{"compound": "orthorhombic As₂O₁₀SrV₂", "space_group": "P2₁2₁2₁", "method": "r2SCAN+U", "shear modulus of elasticity [GPa]": 48, "Young modulus [GPa]": 122}